DFT results

When orthorhombic Li₂Ni₂Ga₃ [Cmmm, orthorhombic] is calculated with r²SCAN, the total magnetic moment per atom is 0.00 μ_B/atom.

When tetragonal BaW₆O₁₂ [I4/m, tetragonal] is calculated with HSE, the calculated VBM–CBM gap is 1.33 eV.

We ran HSE on Sc3GaO6 [Ia-3] and found that its calculated E_g (direct) is 4.43 eV, its density is 4.39 g cm⁻³ and its decomposition energy (negative if stable) is 44 meV per atom.

We ran r2SCAN+rVV10 on monoclinic Na₂Si₂O₅ [P2/c, monoclinic] and found that its shear modulus G is 24 GPa and its elastic modulus (E) is 63 GPa. Measurements on Na2Si2O5 (amorphous) find a shear modulus of 22.9 GPa and a Young's modulus of 60.3 GPa.

We ran r2SCAN+rVV10 on KSc2Zr2C3Cl2 [R-3m] and found that its bulk modulus B is 106 GPa.

When the (001) surface of Mn2RuAg [P4/mmm] (slab: large) is calculated with RPBE, the H adsorption energy (RPBE) is -0.36 eV, the N adsorption energy (RPBE) is -1.14 eV and the hydrogen adsorption energy minus nitrogen adsorption energy calculated with the RPBE functional is 0.78 eV.

When monoclinic Y₄Bi₂S₉ [C2/m, monoclinic] is calculated with HSE06+D3, the calculated E_g (direct) is 2.81 eV, the bandgap calculated with spin–orbit coupling (SOC) is 2.34 eV, the density is 4.81 g cm⁻³ and the decomposition energy (negative if stable) is 108 meV per atom.

When rhombohedral Zr₃N₄ (0001) [R-3m, rhombohedral] is calculated with GGA-PBEsol, the valence band maximum below the vacuum level is 5.87 eV.

We ran r²SCAN on the (111) surface of Y2BiScS6 [Ibca] and found that its surface formation energy is 0.48 J m-2.

We ran r2SCAN+U on tetragonal Mn₁₁O₁₂ [P4/nmm, tetragonal] and found that its bulk modulus B is 150 GPa.

When triclinic Li₅Ag₃Be₄F₁₆·4H₂O [P1, triclinic] is calculated with r²SCAN, the mean atomic volume is 10.9 Å3/atom.

We ran r2SCAN+rVV10 on KPb14MoS16 [I4/mmm] (remark: the magnetic order is undecided) and found that its largest atomic magnetic moment is 2.06 μB, its saturation magnetisation μ_0M_s is 0.04 T and its min(E_non-FM) − E_FM is -4 meV per magnetic atom.